CrPt$_2$Al [P4/mmm, no. 123]
functional: PBEsol
longitudinal speed of sound in a polycrystal: 4.942 km/s
transverse speed of sound in a polycrystal: 2.688 km/s
elastic Debye temperature: 367.9 K

IrO$_2$ [Pa-3, no. 205]
functional: PET-MAD-S 1.6 (machine-learned potential)
longitudinal speed of sound in a polycrystal: 6.258 km/s
transverse speed of sound in a polycrystal: 3.642 km/s
elastic Debye temperature: 564.4 K

rocksalt ScP [Fm-3m, no. 225]
functional: MACE-MPA-0 (machine-learned potential)
longitudinal speed of sound in a polycrystal: 7.649 km/s
transverse speed of sound in a polycrystal: 4.657 km/s
elastic Debye temperature: 576.6 K

Cu2ZnGaTe4 [Aem2]
functional: PBEsol
longitudinal speed of sound in a polycrystal: 3.683 km/s
transverse speed of sound in a polycrystal: 1.793 km/s
elastic Debye temperature: 201.5 K

Zn$_3$PbTe$_4$ [P-43m, no. 215], on the lattice of Cd3PbTe4
functional: PBEsol
longitudinal speed of sound in a polycrystal: 2.400 km/s
transverse speed of sound in a polycrystal: 1.214 km/s
elastic Debye temperature: 121.3 K

CaTlO$_3$ [Pm-3m, no. 221]
functional: MACE-MPA-0 (machine-learned potential)
longitudinal speed of sound in a polycrystal: 4.583 km/s
transverse speed of sound in a polycrystal: 2.082 km/s
elastic Debye temperature: 281.1 K

Al$_5$P$_2$AsSb$_2$ [Cc, no. 9]
functional: PET-OMAD-S (machine-learned potential)
longitudinal speed of sound in a polycrystal: 5.569 km/s
transverse speed of sound in a polycrystal: 3.108 km/s
elastic Debye temperature: 357.1 K

SrZrIrAl [F-43m, no. 216]
functional: MACE-MPA-0 (machine-learned potential)
longitudinal speed of sound in a polycrystal: 4.260 km/s
transverse speed of sound in a polycrystal: 1.573 km/s
elastic Debye temperature: 197.9 K

AuSnSb [P213]
functional: PET-MAD-S 1.6 (machine-learned potential)
longitudinal speed of sound in a polycrystal: 3.520 km/s
transverse speed of sound in a polycrystal: 1.634 km/s
elastic Debye temperature: 187.5 K

TiMoMn$_4$ [F-43m, no. 216]
functional: MACE-MPA-0 (machine-learned potential)
longitudinal speed of sound in a polycrystal: 5.854 km/s
transverse speed of sound in a polycrystal: 2.799 km/s
elastic Debye temperature: 402.3 K

Ba$_3$GeO$_5$ [P-43m, no. 215]
functional: rigid-ion Morse (force field)
longitudinal speed of sound in a polycrystal: 4.168 km/s
transverse speed of sound in a polycrystal: 2.202 km/s
elastic Debye temperature: 270.4 K

La$_2$AgGa [Fm-3m, no. 225]
functional: PET-OMAD-S (machine-learned potential)
longitudinal speed of sound in a polycrystal: 2.937 km/s
transverse speed of sound in a polycrystal: 0.952 km/s
elastic Debye temperature: 108.8 K